With PBEsol (partly with r²SCAN force constants) + T-matrix and Boltzmann transport, we obtain for Sn on Si's site in beta-Si3N4 [P63/m] (neutral, 1e20 defects/cm³, averaged over directions) (remark: the same calculation in r2SCAN missed its lab check; may not be converged in the phonon mesh; this method makes the pure crystal's conductivity far too high) an increase in thermal resistivity at 300 K of 11 m K/kW.